Calculated properties

Q: What does r²SCAN+rVV10 give for silver(001)/magnesium fluoride (110) (rutile structure) (remark: this method failed a lab check: a work of adhesion's change between two substrates)?
A: The work of separation (WoS) is 0.52 J m⁻², the interfacial work of adhesion (bounded above by 2γ of the metal) is 0.52 J m⁻² and the angle of contact is 127 deg.